Computed values

Task: estimate the r2SCAN-D4//ωB97X-D3(BJ) result for the product complex of the gas-phase ligand exchange Al(C2H5)2(CH3) + Al(CH3)3 → Al(C2H5)(CH3)2 + Al(C2H5)(CH3)2 (singlet) (remark: not checked against measurements).
Answer: enthalpy relative to the separated reactants at 298 K -98.5 kJ/mol

Q: What does PW6B95-D3(BJ)//ωB97X-D3(BJ) give for the product complex of the gas-phase abstraction WF6 + GeH3 → WF5 + GeH3F (doublet) (remark: not checked against measurements; strong spin-orbit coupling is left out)?
A: The enthalpy relative to the separated reactants at 298 K is -119.8 kJ/mol.

Task: estimate the ωB97M-V//ωB97X-D3(BJ) result for the product complex for the gas-phase ligand-exchange reaction PtH(CH₃)(CO)₂ + BH₃ → PtH₂(CO)₂ + BH₂CH₃ (total electron spin 0) (remark: not checked against measurements).
Answer: enthalpy relative to the separated reactants at 298 K -102.1 kJ/mol

Task: estimate the r2SCAN-D4//ωB97X-D3(BJ) result for the reactant complex of the gas-phase abstraction Rh(EtCp)(cod) + CH3 → Rh(cyclo[C(CHCH3)CHCHCHCH])(cod) + CH4 (doublet; cod: 1,5-cyclooctadiene) (remark: not checked against measurements).
Answer: enthalpy relative to the separated reactants at 298 K -2.3 kJ/mol

Q: What does ωB97M-V//ωB97X-D3(BJ) give for the reactant complex of the gas-phase ligand exchange GaF3 + SiCl4 → GaClF2 + SiCl3F (singlet) (remark: not checked against measurements)?
A: The enthalpy relative to the separated reactants at 298 K is -37.4 kJ/mol.

Q: What does r2SCAN-D4//ωB97X-D3(BJ) give for the pre-reactive complex for gas-phase ligand exchange between Rh(CH₂CHCH₂)₃ and Zn(C₂H₅)₂ to form Rh(CH₂CHCH₂)₂(C₂H₅) and Zn(CH₂CHCH₂)(C₂H₅) (total electron spin 0) (remark: not checked against measurements)?
A: The enthalpy relative to the separated reactants at 298 K is -14.7 kJ/mol.

Task: estimate the PW6B95-D3(BJ)//ωB97X-D3(BJ) result for the product complex for the gas-phase ligand-exchange reaction HfF₄ + Ga(CH₃)₃ → Hf(CH₃)F₃ + Ga(CH₃)₂F (total electron spin 0) (remark: not checked against measurements).
Answer: enthalpy relative to the separated reactants at 298 K -62.5 kJ/mol

Task: estimate the r2SCAN-D4//ωB97X-D3(BJ) result for the entrance-channel complex of the gas-phase Sn(CH₃)₃F + HF → Sn(CH₃)₂F₂ + CH₄ protolysis (total electron spin 0) (remark: not checked against measurements).
Answer: enthalpy relative to the separated reactants at 298 K -45.7 kJ/mol

Task: estimate the PW6B95-D3(BJ)//ωB97X-D3(BJ) result for the pre-reactive complex for gas-phase ligand exchange between SnH₃Cl and BH₃ to form SnH₄ and BH₂Cl (total electron spin 0) (remark: not checked against measurements).
Answer: enthalpy relative to the separated reactants at 298 K -68.6 kJ/mol

Q: What does r2SCAN-D4//ωB97X-D3(BJ) give for the reactant complex of the gas-phase protolysis Co(tmeda)Cl2 + (CH3)3CNH2 → Co((CH3)3CNH)(tmeda)Cl + HCl (quartet; tmeda: tetramethylethylenediamine) (remark: not checked against measurements)?
A: The enthalpy relative to the separated reactants at 298 K is -46.7 kJ/mol.

Q: What does PBE0-D3(BJ)//ωB97X-D3(BJ) give for the entrance-channel complex of the gas-phase Al(CH₃)₂Cl + H₂O₂ → Al(CH₃)(OOH)Cl + CH₄ protolysis (total electron spin 0) (remark: not checked against measurements)?
A: The enthalpy relative to the separated reactants at 298 K is -82.6 kJ/mol.

Task: estimate the r2SCAN-D4//ωB97X-D3(BJ) result for the reactant complex of the gas-phase abstraction SiH3N(CH3)2 + Br → SiH3N(CH2)(CH3) + HBr (doublet) (remark: not checked against measurements).
Answer: enthalpy relative to the separated reactants at 298 K -79.7 kJ/mol

Q: What does ωB97M-V//ωB97X-D3(BJ) give for the product complex of the gas-phase protolysis Ru(C2H5)Cp(CO)2 + CH3CH2OH → Ru(CH3CH2O)(C2H5)(CO)2 + CpH (total electron spin 0) (remark: not checked against measurements)?
A: The enthalpy relative to the separated reactants at 298 K is 111.6 kJ/mol.

Q: What does ωB97M-V//ωB97X-D3(BJ) give for the product complex of the gas-phase protolysis RuCp2 + HBr → RuCpBr + CpH (total electron spin 0) (remark: not checked against measurements)?
A: The enthalpy relative to the separated reactants at 298 K is 34.5 kJ/mol.

Task: estimate the r2SCAN-D4//ωB97X-D3(BJ) result for the pre-reactive complex for gas-phase ligand exchange between TaH₂(CH₃O)₃ and BH₃ to form TaH₃(CH₃O)₂ and BH₂OCH₃ (total electron spin 0) (remark: not checked against measurements).
Answer: enthalpy relative to the separated reactants at 298 K -186.4 kJ/mol

Q: What does r2SCAN-D4//ωB97X-D3(BJ) give for an intermediate of the gas-phase oxidative addition NbHCp2 + SiH4 → NbH2(SiH3)Cp2 (triplet PES, product bonds already made and reactant bonds still in place) (remark: not checked against measurements)?
A: The enthalpy relative to the separated reactants at 298 K is 54.0 kJ/mol.